Al₃CoNb₂ in R-3m, rhombohedral | PBEsol | formation enthalpy: -0.4 eV atom⁻¹
SnNb₅ in Cmmm, orthorhombic | r2SCAN | formation enthalpy: -0.1 eV atom⁻¹
TaNb3Ru2Si4 in Cm | r2SCAN | formation enthalpy: -0.7 eV atom⁻¹
FeMnCsCl₆ in P-31c, trigonal | WC (remark: not the ground state; doubtful: it includes the strain energy of another functional's geometry) | formation enthalpy: -1.3 eV atom⁻¹
Ca2Ir3Si in R-3m | rSCAN (remark: doubtful: it includes the strain energy of another functional's geometry) | formation enthalpy: -0.7 eV atom⁻¹
AuBa₂LiAs₂ in P-6m2, hexagonal | HSE06 (remark: doubtful: it includes the strain energy of another functional's geometry) | formation enthalpy: -1.1 eV atom⁻¹
corundum-type Mg4Ta2O9 in P-3c1, P-3c1 order with 50% unlike pairs | MACE-MPA-0 (machine-learned potential) | formation enthalpy: -3.0 eV atom⁻¹
Al₆Co₅Ir in Cmmm, orthorhombic | HSE06 | formation enthalpy: -0.6 eV atom⁻¹
ZnPd₂Ag in Fm-3m, cubic, relaxed from Fm-3m | PET-MAD-S 1.6 (machine-learned potential) | formation enthalpy: -0.3 eV atom⁻¹
Ga₆Co₅Os in Immm, orthorhombic | SOGGA (remark: doubtful: it includes the strain energy of another functional's geometry) | formation enthalpy: -0.3 eV atom⁻¹
ZnPt₄Hf₂Mg in R-3m, rhombohedral | MS-PBEl (remark: doubtful: it includes the strain energy of another functional's geometry) | formation enthalpy: -1.0 eV atom⁻¹
AlNiFe₂C in P4/mmm, tetragonal | r2SCAN (remark: doubtful) | formation enthalpy: -0.1 eV atom⁻¹